Computed values

Calculations on Cd2Co2In3Sc4 (P2/m) with DFT (r2SCAN) (remark: the magnetic order is undecided) yield a net moment of 0.00 μB per atom.

Calculations on C3CuHfKN6 (P63) with r2SCANh yield a net moment of 0.00 μB per atom.